## Ru(0001) surface step CH3CH(CH3)OH(a) → CH3CH(CH3)O(a) + H(a) (1.9 MeCp/nm² preadsorbed), slab cell with a surface area of 1.59 nm²
optB88-vdW//rev-vdW-DF2 results
remark: the same calculation in rev-vdW-DF2 missed its lab check on clean surfaces' barriers; any barrier to entering the layer is left out
energy of the activated complex relative to the reactant in the gas phase: -0.28 eV

## short-circuited asymmetric capacitor of tetragonal BaTiO3 (001) (P4mm) on SrRuO3(001) with SrO termination, topped by Au(001), thickness 17 cation planes, TiO2 ending, SrRuO3 (cubic perovskite) and Au (fcc) strained to fit the film, abrupt monodomain, downward polarization, plane 1 at the top interface
r2SCAN+rVV10 results
remark: not checked against measurements
polar cation–anion offset (out of plane, cation plane no. 7): 0.14 angstrom
polar cation–anion offset (out of plane, cation plane no. 8): 0.12 angstrom
polar cation–anion offset (out of plane, cation plane no. 9): 0.14 angstrom
polar cation–anion offset (out of plane, cation plane no. 10): 0.12 angstrom
polar cation–anion offset (out of plane, cation plane no. 11): 0.14 angstrom
polar cation–anion offset (out of plane, cation plane no. 12): 0.12 angstrom